Q: What does DFT (r2SCAN) give for B/Gd co-substituted wurtzite AlN with cation-site fractions of 8.33% B and 8.33% Gd (unstressed single-domain crystal, disorder represented by a single Al$_{40}$B$_4$Gd$_4$N$_{48}$ quasirandom cell) (remark: the same calculation in r2SCAN+rVV10 missed its lab check)?
A: The piezoelectric constant d33 is 7.0 pm/V, the piezoelectric constant d31 is -2.8 pm/V, the piezoelectric constant d15 is -3.0 pm/V and the piezoelectric constant d33,f of a clamped film (along c) is 5.04 pm/V.

Q: What does HSE06 on r²SCAN+rVV10 geometries give for the polar Pca2₁ phase of ZrO$_2$ with 12.5 cat.% Lu and 12.5 cat.% Ta (stress-free, one Zr$_{24}$Lu$_4$Ta$_4$O$_{64}$ SQS, homogeneous ferroelectric reversal, oxygen shifting across the cation planes via the Pbcm phase) (remark: not checked against measurements)?
A: The switching barrier is 160.9 meV per formula unit.

Q: What does r²SCAN+rVV10 give for the band of the Si-C stretch of CH bonded to C and Si (mixed with the motion of the slab's own bonds; 2 modes per cell) at the reacting site after the step C2H2(g) → C2H2* (at the two atoms of one dimer (bare Si and bare Si)) on otherwise H-covered 3C-SiC(001)-2×1 (slab model with a cell area of 1.5 nm²) (remark: the product may have lower forms; less sure, as it couples to atoms that were held)?
A: The harmonic wavenumber (intensity-weighted mean) is 724 cm-1 and the harmonic wavenumber with D in place of H is 692 cm-1.

Task: estimate the HSE06-D3(BJ)//r²SCAN+rVV10 result for the reaction La* + 3 F* + SiCl4(g) → La vacancy + LaF2Cl(g) + SiFCl3(g) at a top La atom (originally bonded to 9 F) on LaF$_3$ (0001) (in-plane supercell area: 1.33 nm2) (remark: r2SCAN+rVV10 missed its lab check on which materials etch).
Answer: overall reaction energy per atom removed 5.38 eV

Task: estimate the DFT-PBEsol result for a 5-atom Ru cluster on the β-Si$_3$N$_4$(10$\bar{1}$0) surface with NH$_2$ and NH groups at 4.5 and 4.5 per nm², respectively (unreacted with the surface) (remark: the same calculation in r2SCAN+rVV10 missed its lab check; may include a change of the surface itself; an atom lies within the surface; a lower flat form between the capping groups may have been missed; rests on an intact structure that is metastable against reacting with the surface; the flat form isn't level).
Answer: energy of the heaped or upright form less the flat-lying form -4.26 eV

Q: What does ωB97X-D3(BJ) give for gaseous Ir(MeCp)(C4H6)⁺ (doublet, cation of: (butadiene)(methylcyclopentadienyl)iridium)?
A: The zero-point energy is 5.530 eV.

Task: estimate the r²SCAN+rVV10 result for MoF$_6$ adsorbed on the bare (0001) facet of Ru (coverage 0.99 per nm², reacted: split into MoF5 (on Ru) and F (on Ru), 1 Mo-F bond opened) (remark: this method missed its lab check; other products may be lower).
Answer: reactive adsorption energy from the gas (negative if exothermic) -2.74 eV

Task: estimate the PBEsol + Landauer transport result for the junction with 3.4 N atoms per nm² sandwiched between (001)-oriented C54 TiSi$_2$ electrodes (layers listed bottom to top, close-packed rows aligned, a < b < c setting) (remark: the same calculation in r2SCAN missed its lab check on sharp joins of pure metals; an idealized interface).
Answer: specific resistance 1.22 fΩ m², mean electron reflection probability 39.7 % and Landauer conductance per area 0.3244 ×10¹⁵ S/m²

Q: What does PBEsol ΔSCF on r²SCAN+rVV10 geometries give for a surface Cu atom (bonded to 9 Cu, and to 2 C of the adsorbate; 0.1 Å above the adsorbate-free surface's top heavy atom) beside intact adsorbed hexafluoroacetylacetone (enol) on Cu(111) (clean surface) (coverage 1.14 × 10¹⁴ cm⁻²) (remark: its lab check passed, but had no case like this)?
A: The core-level Cu 2p3/2 binding energy (from the Fermi level, calibrated to one measured line) is 932.82 eV and the core-level Cu 2p3/2 binding-energy shift (relative to the substrate's own line) is 0.01 eV.

Q: What does DFT (r2SCAN) give for an interstitial Na solute atom in hydrogenated amorphous silicon carbonitride SiCN:H (39% H) (q = +1, mean over supercells) (remark: not checked against measurements; the glass is a bond-switching model)?
A: The barrier to migrate 10 Å from its lowest site is 0.85 eV.

Q: What does HSE06 on r²SCAN geometries give for an O atom (neighbours Zn at 2.03 Å (which has 4 O), Ga at 2.04 Å (5 O), In at 2.13 Å (4 O), Ga at 2.30 Å (4 O); 2.44 Å from the defect) at an O vacancy (charge +1; the missing O was bonded to 1 Ga and 2 Zn; nearest metals Ga at 1.5 Å, Zn at 2.0 Å, Zn at 2.0 Å, Ga at 2.9 Å and Ga at 3.0 Å) in a-InGaZnO$_4$ cooled at a rate of 3 × 10¹² K/s (remark: a learned potential made the glass; this form is never the stable one in HSE06)?
A: The net s spin on the atom (in its PAW sphere) is 0.009 electrons and the net p spin on the atom (in its PAW sphere) is 0.058 electrons.

Q: What does DFT (r2SCAN) give for S-for-Al substitution at the CSL interface of NiAl(110) and WC-type TaN(0001) (Ta-terminated) (1.51 nm² of interface per solute atom, surface cell ratio 13:20, relative rotation 16.1°, residual TaN strain 1.5% / -0.6%) (remark: not checked against measurements; an idealized interface, with no sites tried inside the TaN; the host has moments that may be an artifact; the conductor would break within itself first)?
A: The free-surface segregation energy from a substitutional site in bulk NiAl (negative if bound) (solute on the NiAl fracture surface) is -2.15 eV.

Task: estimate the transition-state theory on HSE06-D3(BJ)//r²SCAN+rVV10 result for the reaction [C2H5S]* + MoO2Cl2 → Cl* + [C2H5S]MoO2Cl at a full inhibitor layer of ethanethiol (bound by EtSH + OH* → C2H5S* + H2O; 4.5 per nm²), less one molecule per cell, on amorphous Al$_2$O$_3$ with 7.2 OH/nm² (surface cell area 1.11 nm², p = 10 Pa) (remark: not checked against measurements; one patch of a glass that a learned potential made; the slab has a lower form; with estimated vibrations).
Answer: log10 of the net rate per site in s⁻¹, ignoring competing reactions (250 °C) 3.7, log10 of the net rate per site in s⁻¹, ignoring competing reactions (400 °C) 2.6 and log10 of the net rate per site in s⁻¹, ignoring competing reactions (550 °C) 1.8

Q: What does DFT-PBEsol give for Hf$_{0.5}$Zr$_{0.5}$O$_2$:Cd (Pca2₁, 9.38% cation-site substitution, 4.69% of O sites vacant for charge balance) (zero stress, single Zr$_{15}$Hf$_{14}$Cd$_3$O$_{61}$ SQS, single domain, axis 1 ∥ long axis, axis 3 ∥ P (fluorite reference)) (remark: not checked against measurements; the polar phase is strongly distorted; a more distorted form of the stress-free polar phase is lower)?
A: The piezoelectric constant d31 is 4.2 pm/V, the piezoelectric constant d32 is -2.8 pm/V, the piezoelectric constant d15 is 10.0 pm/V and the piezoelectric constant d24 is 22.7 pm/V.

Task: estimate the scalar-relativistic r²SCAN result for a pair of neutral Cr and Ni atoms in vacuum (for the lowest state found, signed by the polarity of the nickel end).
Answer: dipole moment (0.25 Å apart) -0.55 D, dipole moment (0.3 Å apart) 0.41 D, dipole moment (0.35 Å apart) -1.77 D, dipole moment (0.4 Å apart) -2.87 D, dipole moment (0.45 Å apart) -2.40 D and dipole moment (0.5 Å apart) -2.58 D

Task: estimate the hybrid DFT (HSE06) result for C on Dy's site in cubic Dy2O3 (on the 24d site with 6 O neighbours at a mean 2.28 Å).
Answer: distance from the C atom to its nearest neighbour, O (charge +1) 1.27 Å, displacement of the C atom from the lattice site (charge +1) 1.18 Å, distance from the C atom to its nearest neighbour, O (charge -1) 1.30 Å, displacement of the C atom from the lattice site (charge -1) 1.73 Å, distance from the C atom to its nearest neighbour, O (charge -3) 1.48 Å and displacement of the C atom from the lattice site (charge -3) 2.22 Å

Task: estimate the PBE0-D3(BJ)//ωB97X-D3(BJ) result for the gas-phase ion-pair formation e⁻ + Ti(MeCp)I3 → TiI3⁻ + MeCp⁺ + e⁻ (remark: not checked against measurements; the double hybrid and the other functionals disagree; a ground state's spin is unsure).
Answer: thermochemical threshold energy at 0 K 8.65 eV

Q: What does a collision-limit estimate on r²SCAN-D4//PBE0-D3(BJ) give for the gas-phase reaction MoCl3(OH)2 → MoCl3(OH) + OH (remark: not checked against measurements)?
A: The log10 of an upper bound on the high-pressure rate constant in s⁻¹ (200 °C) is -13.7, the log10 of an upper bound on the high-pressure rate constant in s⁻¹ (300 °C) is -8.2 and the log10 of an upper bound on the high-pressure rate constant in s⁻¹ (400 °C) is -4.2.

Q: What does B2GP-PLYP-D3(BJ)//ωB97X-D3(BJ) give for the gas-phase dissociative ionization e⁻ + GaMe2(NCO) → GaMe(NCO) + CH3⁺ + 2 e⁻ (remark: not checked against measurements)?
A: The thermochemical threshold energy at 0 K is 12.95 eV.

Q: What does PBEsol ΔSCF on r²SCAN+rVV10 geometries give for a surface Al atom (bonded to 6 Ni and 2 Al, and to Ga of the adsorbate; 0.2 Å above the adsorbate-free surface's top heavy atom) beside intact adsorbed GaEt3 on pristine NiAl(110) (coverage 1.08 × 10¹⁴ cm⁻²) (remark: its lab check passed, but had no case like this; at best metastable, as a reacted form is lower)?
A: The core-level Al 2p3/2 binding-energy shift (relative to the substrate's own line) is 0.38 eV.

Task: estimate the DFT (r2SCAN) result for Mn at the coincidence interface of Cu(111) with Al-terminated wurtzite AlN(0001) (substituting on the most compressed Cu site, one solute atom per 0.72 nm², matched at 13:9 surface cells, rotated by 13.9°, AlN strained by -2.2% and -2.2%) (remark: not checked against measurements; an idealized interface, with no sites tried inside the AlN).
Answer: segregation energy from a substitutional site in bulk Cu (negative if bound) 0.09 eV

Task: estimate the r²SCAN+rVV10 result for a top Al atom (originally bonded to 5 F) carrying 1 Cl (the surface has 1 F fewer) on non-crystalline AlF$_3$ (in-plane supercell area: 1.39 nm2) (remark: one site of one small amorphous model).
Answer: Bader charge of the Al atom 2.61 e, outward displacement of the Al atom 0.02 Å, length of the Al atom's shortest bond to the surface 1.80 Å and number of the Al atom's remaining bonds to the surface 4

Task: estimate the r²SCAN+rVV10//rev-vdW-DF2 result for MoO$_2$Br$_2$(ads) on Si-terminated t-MoSi$_2$(112) (O precoverage = 12.1 nm⁻²) (periodic surface cell of 1.24 square nanometres) (remark: the same calculation in rev-vdW-DF2 missed its lab check on clean surfaces; the surface itself rearranges; the layer rearranges into a higher form than its reference, and a lower one may exist; it may split as it lands; an adsorbed state may be short-lived; the layer has a lower arrangement that the search missed; may include a further rebuilding of the surface; it binds differently on the clean surface).
Answer: change in adsorption energy from the clean surface (positive if weaker) 1.11 eV

Q: What does DFT-PBEsol give for α-ZrSi (Pnma) (r2SCAN structure, axes b < c < a)?
A: The ballistic conductance per area (across the (111) plane) is 0.251 ×10¹⁵ S/m².